DFT results

clean (111) surface of copper, one impact of a neutral 50 eV Ar atom, incidence: normal, aim offset: 0.1 Å from the highest Cu, impact parameters: 0.10 Å (Cu, top) and 1.36 Å (Cu, 2.1 Å below top), slab: 0 K, depth origin: highest host atom (negative = above); r2SCAN molecular dynamics (remark: one trajectory, not a mean); kinetic energy of the substrate at t = 501.3 fs 5.79 eV